First-principles data

Q: What does r²SCAN+rVV10 give for orthorhombic FrCuPuTe3 in No. 63?
A: The computed least direct gap is 0.22 eV and the computed band gap with spin-orbit coupling is 0.19 eV.